monoclinic Ca2Nb2O7(10-1), O-terminated, with O and Ca beneath
functional: DFT-r2SCAN
filled surface states above valence top: 0.71 eV
tensile surface stress averaged over directions: 0.2 N/m

NaCdVO4 (Cmcm), (110) surface, ending in O over V, Na and 2 O
functional: DFT-r2SCAN
filled surface states above valence top: 0.36 eV
empty surface states below conduction bottom: 0.21 eV
tensile surface stress averaged over directions: 1.0 N/m

Sr2VO4Cl(011) (Pbcm, #57), O-terminated, with Cl beneath
functional: DFT-r2SCAN
filled surface states above valence top: 0.47 eV
empty surface states below conduction bottom: 0.16 eV
tensile surface stress averaged over directions: 1.2 N/m

KPrS2 (potassium praseodymium sulfide) (R-3m, #166), (10-11) slab, terminated by half a layer of K, with S beneath
functional: r2SCAN+rVV10
remark: 4f levels left out
filled surface states above valence top: 0.24 eV
tensile surface stress averaged over directions: 0.2 N/m

YRuO4 (yttrium ruthenium oxide) (P21/c, #14), (001) slab, RuO-terminated, with O beneath
functional: DFT-r2SCAN
filled surface states above valence top: 0.52 eV
tensile surface stress averaged over directions: 0.9 N/m

K2NaTlO3 (P21/c), (010) surface, ending in K over K and NaTlO
functional: DFT-r2SCAN
filled surface states above valence top: 1.14 eV
tensile surface stress averaged over directions: 0.0 N/m

La2SnO2S3 (Pnma), (010) surface, ending in half a plane of SnS over S
functional: DFT-r2SCAN
filled surface states above valence top: 0.44 eV
tensile surface stress averaged over directions: 0.7 N/m

RbAuO (rubidium gold oxide) (I4/mmm, #139), (001) slab, RbAuO-terminated, with RbAuO beneath
functional: DFT-r2SCAN
filled surface states above valence top: 0.34 eV
tensile surface stress averaged over directions: 0.3 N/m

Li5TaO5 (lithium tantalum oxide) (C2/m, #12), (001) slab, terminated by half a layer of Li, with Li and O beneath
functional: DFT-r2SCAN
filled surface states above valence top: 0.14 eV
tensile surface stress averaged over directions: 0.2 N/m

Ba6Mg7F26 (Immm), (123) surface, ending in F over 2 F, F, 2 F, MgF5, Mg and Ba3Mg2F2
functional: DFT-r2SCAN
filled surface states above valence top: 0.32 eV
empty surface states below conduction bottom: 0.66 eV
tensile surface stress averaged over directions: 0.7 N/m

InAlN2 (indium aluminum nitride) (Pmc21, #26), (110) slab, InAlN2-terminated, with InAlN2 beneath
functional: DFT-r2SCAN
filled surface states above valence top: 0.20 eV
empty surface states below conduction bottom: 0.24 eV
tensile surface stress averaged over directions: -1.2 N/m

La2CuSbS5(100) (Ima2, #46), terminated by half a layer of LaSbS, with 2 S beneath
functional: DFT-r2SCAN
filled surface states above valence top: 0.13 eV
tensile surface stress averaged over directions: 0.9 N/m

Ba5V3O12F apatite(10-11), terminated by half a layer of O, with Ba, half a layer of O and O beneath
functional: DFT-r2SCAN
filled surface states above valence top: 0.28 eV
tensile surface stress averaged over directions: 0.2 N/m

Mg(ClO4)2(011) (P21/c, #14), O-terminated, with half a layer of O, Cl and 2 O beneath
functional: DFT-r2SCAN
filled surface states above valence top: 1.18 eV
tensile surface stress averaged over directions: 0.2 N/m

Na(H3PO4)(H2PO4) (P21/c), (001) surface, ending in H (out of HO2) over O (out of PO), H, O, P (out of PO), 2 O (out of HO2) and HO2
functional: DFT-r2SCAN
filled surface states above valence top: 0.25 eV
tensile surface stress averaged over directions: -0.1 N/m

C4H12N2O6V2(101) (P21/c, #14), terminated by half a layer of O2H2, with H (out of VCNH), H (out of COH3), COH2 (out of COH3), VCN (out of VCNH), half a layer of O2H2 and O2H2 beneath
functional: r2SCAN+U+rVV10
filled surface states above valence top: 1.20 eV
empty surface states below conduction bottom: 2.22 eV
tensile surface stress averaged over directions: 0.1 N/m